Simulation summary

At the r2SCAN-L level, Sc₅RhPd₄ (P4/mmm, #123) (under biaxial strain of -1% in the (100) plane) shows a density of states within about 0.2 eV of the Fermi energy of 0.617 states/eV per atom. At the SCAN level, C40 tantalum disilicide (P6₄22, #181) shows a density of states within about 0.2 eV of the Fermi energy of 0.337 states/eV per atom. At the rMS-RPBEl level, PtPd₂In (P4/mmm, #123) shows a density of states within about 0.2 eV of the Fermi energy of 0.803 states/eV per atom and an average v_F of 3.650 10⁵ m/s. At the r2SCAN meta-GGA level, Hf₆SnBi₂ (P-62m, #189) (-3% strain applied along the [0001] axis) shows a density of states within about 0.2 eV of the Fermi energy of 0.510 states/eV per atom, an elastic strain energy of 7.836 meV/atom and an axial stress under uniaxial loading (tensile positive) of -3.386 GPa. At the LDA (VWN) level, CrNb2CN2 (P-3m1) shows a density of states within about 0.2 eV of the Fermi energy of 0.338 states/eV per atom, a spin polarization near E_F of -7.68 % and a maximum atom-resolved spin moment of 2.410 μB. According to DFT (PBEsol), Ir₇Pt (Fmm2, #42) (-1.5% strain applied along the [001] axis) has a density of states within about 0.2 eV of the Fermi energy of 1.210 states/eV per atom, an elastic strain energy of 5.164 meV/atom and an axial stress under uniaxial loading (tensile positive) of -7.924 GPa. At the rev-vdW-DF2 level, La₂AsBr₂ (P-3m1, #164) shows a density of states within about 0.2 eV of the Fermi energy of 0.376 states/eV per atom. At the r2SCAN meta-GGA level, CrMoN₂ (P4/mmm, #123) (remark: doubtful) shows a density of states within about 0.2 eV of the Fermi energy of 0.487 states/eV per atom, an average v_F of 4.491 10⁵ m/s, a spin polarization near E_F of -14.39 % and a maximum atom-resolved spin moment of 2.700 μB. At the DFT (PBEsol) level, Ta3W2Mo4 (P-3m1) (remark: doubtful) shows a density of states within about 0.2 eV of the Fermi energy of 0.494 states/eV per atom. At the optB88-vdW level, PtPdSi2 (P21/m) (-1% biaxial strain in the (100) plane) shows a density of states within about 0.2 eV of the Fermi energy of 0.252 states/eV per atom, an elastic strain energy of 2.378 meV/atom and a direction-averaged in-plane stress σ_ip (positive for tension) of -2.394 GPa. According to HSE06 hybrid DFT, Ti₅Si (Cmmm, #65) (remark: doubtful: the average over energy may be far from the value at the Fermi level itself, and can even change the other way) has a density of states within about 0.2 eV of the Fermi energy of 0.512 states/eV per atom. According to HSEsol, AuCd-type MoPt has a density of states within about 0.2 eV of the Fermi energy of 0.424 states/eV per atom and an average v_F of 5.485 10⁵ m/s. At the DFT (PBEsol) level, PtAu₂AgIn₂ (R3m, #160) (under 1.5 GPa) shows a density of states within about 0.2 eV of the Fermi energy of 0.389 states/eV per atom. At the r2SCAN meta-GGA level, ZnNi₅ (Cmmm, #65) shows a density of states within about 0.2 eV of the Fermi energy of 0.948 states/eV per atom, a spin polarization near E_F of -61.16 % and a maximum atom-resolved spin moment of 0.618 μB. At the HISS level, ScFeC₂ (Amm2, #38) (under biaxial strain of +0.8% in the (001) plane) shows a density of states within about 0.2 eV of the Fermi energy of 0.241 states/eV per atom, a spin polarization near E_F of -43.14 % and a maximum atom-resolved spin moment of 2.087 μB. According to DFT (PBEsol), Pb₂TiTaO₆ (P4/mmm, #123) has a density of states within about 0.2 eV of the Fermi energy of 0.300 states/eV per atom, a spin polarization near E_F of 16.08 % and a maximum atom-resolved spin moment of 0.341 μB. At the optPBE-vdW level, PdCuSn₆ (R-3, #148) (using the PdAuSn₆ cell parameters) (remark: doubtful) shows a density of states within about 0.2 eV of the Fermi energy of 0.461 states/eV per atom. At the DFT (PBEsol) level, Ba₂ZnPBi (Cmc2₁, #36) (using the Ba₂ZnAsBi cell parameters) shows a density of states within about 0.2 eV of the Fermi energy of 0.279 states/eV per atom. According to DFT (PBEsol), Ag9Au (P4/m) has a density of states within about 0.2 eV of the Fermi energy of 0.256 states/eV per atom. At the HSE06 hybrid DFT level, In₂AlAsSb₂ (F222, #22) shows a density of states within about 0.2 eV of the Fermi energy of 0.339 states/eV per atom. At the HSE06 hybrid DFT level, W₂CoPtNi₂ (P4mm, #99) shows a density of states within about 0.2 eV of the Fermi energy of 0.422 states/eV per atom, a spin polarization near E_F of -4.72 % and a maximum atom-resolved spin moment of 1.976 μB. According to HISS, MnGe₂ (I4/mcm, #140) has a density of states within about 0.2 eV of the Fermi energy of 0.318 states/eV per atom, a spin polarization near E_F of -7.55 % and a maximum atom-resolved spin moment of 3.175 μB. According to BLYP, Pt₂Ni (Cmcm, #63) has a density of states within about 0.2 eV of the Fermi energy of 1.480 states/eV per atom, a spin polarization near E_F of -46.99 % and a maximum atom-resolved spin moment of 0.734 μB. At the r2SCAN meta-GGA level, Ir₅CuAl₄ (P4/mmm, #123) (under biaxial strain of -1% in the (001) plane) shows a density of states within about 0.2 eV of the Fermi energy of 0.241 states/eV per atom, an elastic strain energy of 3.748 meV/atom and a direction-averaged in-plane stress σ_ip (positive for tension) of -4.501 GPa. According to rSCAN, Nb₂TaAl (P4/mmm, #123) has a density of states within about 0.2 eV of the Fermi energy of 0.597 states/eV per atom and an average v_F of 3.451 10⁵ m/s. According to DFT-LDA, PdCoNiAuIn₆ (Pm, #6) (under biaxial strain of -1.5% in the (001) plane) has a density of states within about 0.2 eV of the Fermi energy of 0.372 states/eV per atom. According to DFT-LDA, rock-salt mercury selenide (Fm-3m, #225) (under 3 GPa) has a density of states within about 0.2 eV of the Fermi energy of 0.520 states/eV per atom and an average v_F of 7.063 10⁵ m/s. At the AM05 level, FeV₂InN (P4/mmm, #123) (using the FeCo₂InN cell parameters) shows a density of states within about 0.2 eV of the Fermi energy of 0.921 states/eV per atom, a spin polarization near E_F of -5.01 % and a maximum atom-resolved spin moment of 1.417 μB. According to rSCAN, Ba₂CdPb₇ (P-4m2, #115) has a density of states within about 0.2 eV of the Fermi energy of 0.466 states/eV per atom. According to rev-vdW-DF2, Sb₃Te₄ (R-3m, #166) (using the Sb₃Se₄ cell parameters) has a density of states within about 0.2 eV of the Fermi energy of 0.456 states/eV per atom. At the r2SCAN meta-GGA level, In₃BN₂P₂ (P3m1, #156) (under 1.5 GPa) shows a density of states within about 0.2 eV of the Fermi energy of 0.079 states/eV per atom. According to DFT (PBEsol), Co₃N (tricobalt nitride) (P6₃22, #182) (under biaxial strain of +0.8% in the (10-10) plane) has a density of states within about 0.2 eV of the Fermi energy of 1.208 states/eV per atom, a spin polarization near E_F of -44.82 %, a maximum atom-resolved spin moment of 0.860 μB, an elastic strain energy of 1.459 meV/atom and a direction-averaged in-plane stress σ_ip (positive for tension) of 3.080 GPa.